PBEsol ΔSCF on r2SCAN+rVV10 geometries gives a C atom (bonded to H, 2 C and Hf; one of 7 alike) of intact adsorbed Hf(MeCp)2Me(OMe) on clean Mo(110) surface (surface coverage 0.65 nm⁻²) (remark: its lab check passed, but had no case like this; partly dissociated, with a bond stretched by over 18%; at best metastable, as a reacted form is lower) a binding energy of the C 1s photoemission line (zero at the Fermi level, calibrated using one measured line) of 284.80 eV.

HSE06 ΔSCF on r2SCAN+rVV10 geometries predicts that a C atom (in a molecule with no bond to the surface; bonded to H, O and C) of intact adsorbed benzaldehyde on Si(100)-(2×1), with one OH and one H on each dimer, and every OH on the same side of the row (coverage 0.85 per nm²) (remark: its lab check passed, but had no case like this; the surface is metastable, as it has a lower form; at best metastable, as a reacted form is lower; less sure, as electrons probably drifted into a level that the hole pulls down; a charge-transfer final state, so the main line may lie higher) has a C 1s binding energy (referenced to the vacuum level of the adsorbate-free surface, calibrated to one measured line) of 291.68 eV.

HSE06 ΔSCF on r2SCAN+rVV10 geometries gives a C atom (in CH6AlN2; bonded to 3 H and Al) of the adsorbed product of the step N-AlMe2* + N2H4 → N-AlMe(NHNH2)* + CH4 (earlier: AlMe3 monomer binds at N-H and loses Me as CH4) on AlN(10-10) surface with every topmost Al capped by one NH2 and every topmost N by one H (surface coverage 1.08 nm⁻²) (remark: its lab check passed, but had no case like this; the product may have lower forms) a C 1s binding energy (referenced to the vacuum level of the adsorbate-free surface, calibrated to one measured line) of 287.87 eV.

r2SCAN ΔSCF on r2SCAN+rVV10 geometries gives a C atom (in a molecule with no bond to the surface; bonded to 3 C and Ru; one of 2 alike) of intact adsorbed Ru(EtCp)2 on Ru(0001), with a full layer of H in fcc hollows (coverage 0.99 per nm²) (remark: its lab check passed, but had no case like this; the hole is probably overscreened in this small cell) a binding energy of the C 1s photoemission line (zero at the Fermi level, calibrated using one measured line) of 284.20 eV.

r2SCAN ΔSCF on r2SCAN+rVV10 geometries predicts that a C atom (bonded to 3 H and C; C-C 1.52 Å) of intact adsorbed Hf(NEtMe)4 on fluorinated monoclinic HfO2(-111) surface (18.3 F/nm²) (surface coverage 0.76 nm⁻²) (remark: its lab check passed, but had no case like this; the surface is metastable, as it has a lower form; a bond of the surface opens) has a C 1s binding energy (referenced to the vacuum level of the adsorbate-free surface, calibrated to one measured line) of 291.77 eV.

HSE06 ΔSCF on r2SCAN+rVV10 geometries gives a C atom (bonded to 3 H and C; 2.9 Å above the adsorbate-free surface's top heavy atom; one of 2 alike) of intact adsorbed AlEt3 on bare GaAs(110) (coverage 0.74 per nm²) (remark: its lab check passed, but had no case like this; partly dissociated, with a bond stretched by over 18%) a C 1s binding energy (referenced to the vacuum level of the adsorbate-free surface, calibrated to one measured line) of 289.56 eV.

RPBE ΔSCF on r2SCAN+rVV10 geometries predicts that a C atom (bonded to 3 H and C; one of 8 alike) of intact adsorbed Ti(OiPr)4 on bare Ir(111) (coverage 0.63 per nm²) (remark: its lab check passed, but had no case like this) has a binding energy of the C 1s photoemission line (zero at the Fermi level, calibrated using one measured line) of 284.75 eV.

PBEsol ΔSCF on r2SCAN+rVV10 geometries gives a C atom (in C2H5; bonded to 3 H and C) of reacted ZnEt2 (split into C2H5Zn (on Ga and O) and C2H5 (on Ga)) on bare (010)-oriented β-Ga2O3 surface (surface coverage 0.73 nm⁻²) (remark: its lab check passed, but had no case like this; the surface is metastable, as it has a lower form; other products may be lower) a C 1s binding energy (referenced to the vacuum level of the adsorbate-free surface, calibrated to one measured line) of 290.55 eV.

HSE06 ΔSCF on r2SCAN+rVV10 geometries gives a C atom (in C2H5S; bonded to 3 H and C) of reacted EtSH (split into C2H5S (on Zn) and H (on O)) on adsorbate-free wurtzite-type ZnO(10-10) (surface coverage 0.75 nm⁻²) (remark: its lab check passed, but had no case like this; other products may be lower) a C 1s binding energy (referenced to the vacuum level of the adsorbate-free surface, calibrated to one measured line) of 289.86 eV.

HSE06 ΔSCF on r2SCAN+rVV10 geometries predicts that a C atom (in C9H17HfN2; bonded to 3 H and N; one of 4 alike) of reacted HfCp(NMe2)3 (split into C9H17HfN2 (on Ge) and C2H6N (on Si)) on uncovered (100) face of Si0.5Ge0.5, reconstructed into asymmetric dimers with primitive (2×2) periodicity (surface coverage 0.82 nm⁻²) (remark: its lab check passed, but had no case like this; one random arrangement of the alloy; other products may be lower) has a C 1s binding energy (referenced to the vacuum level of the adsorbate-free surface, calibrated to one measured line) of 291.08 eV.

r2SCAN ΔSCF on r2SCAN+rVV10 geometries gives a C atom (in C4H13N2Si; bonded to 3 H and N; one of 4 alike) of the adsorbed product of the step SiH(NMe2)3 → SiH(NMe2)2* + NMe2* on clean TiN(100) (surface coverage 0.86 nm⁻²) (remark: its lab check passed, but had no case like this; the program warned about the relaxation's electronic state; the product may have lower forms; the hole is probably overscreened in this small cell; a charge-transfer final state, so the main line may lie higher) a binding energy of the C 1s photoemission line (zero at the Fermi level, calibrated using one measured line) of 286.86 eV.

r2SCAN ΔSCF on r2SCAN+rVV10 geometries predicts that a C atom (in C6H16N, which has no bond to the surface; bonded to 2 H, N and C; one of 3 alike) of reacted NEt3 (turned into C6H16N (with H from the slab, with no bond to the surface)) on hydroxylated anatase TiO2(001) at a terminal OH coverage of 4.7 nm⁻² (surface coverage 0.78 nm⁻²) (remark: the real surface's full reconstruction is left out; other products may be lower) has a C 1s binding energy (referenced to the vacuum level of the adsorbate-free surface, calibrated to one measured line) of 292.28 eV.

RPBE ΔSCF on r2SCAN+rVV10 geometries predicts that a C atom (bonded to 3 H and C) of intact adsorbed acetic acid on clean Pt(111) surface (surface coverage 0.94 nm⁻²) (remark: the hole is probably overscreened in this small cell; a charge-transfer final state, so the main line may lie higher) has a binding energy of the C 1s photoemission line (zero at the Fermi level, calibrated using one measured line) of 285.60 eV.

PBEsol ΔSCF on r2SCAN+rVV10 geometries predicts that a C atom (in a molecule with no bond to the surface; bonded to 2 H, C and Ru; one of 2 alike) of intact adsorbed (2,4-dimethylpentadienyl)(ethylcyclopentadienyl)ruthenium on a-Al2O3 with OH coverage of 7.2 nm⁻² (surface coverage 0.90 nm⁻²) (remark: its lab check passed, but had no case like this; one small patch, and a learned potential made the glass; the surface is metastable, as it has a lower form) has a C 1s binding energy (referenced to the vacuum level of the adsorbate-free surface, calibrated to one measured line) of 288.86 eV.

PBEsol ΔSCF on r2SCAN+rVV10 geometries predicts that a C atom (bonded to H, 2 C and Pt, and to Al of the surface) of intact adsorbed Pt(MeCp)Me3 on clean RuAl(110) (surface coverage 1.00 nm⁻²) (remark: its lab check passed, but had no case like this; partly dissociated, with a bond stretched by over 18%; at best metastable, as a reacted form is lower) has a binding energy of the C 1s photoemission line (zero at the Fermi level, calibrated using one measured line) of 283.86 eV.

PBEsol ΔSCF on r2SCAN+rVV10 geometries gives a C atom (in C3H9Si; bonded to 3 H and Si, and to Re of the surface) of the adsorbed product of the step SiMe3(NMe2) → SiMe3* + NMe2* on clean Re(0001) surface (surface coverage 0.95 nm⁻²) (remark: its lab check passed, but had no case like this; the product may have lower forms) a binding energy of the C 1s photoemission line (zero at the Fermi level, calibrated using one measured line) of 283.75 eV.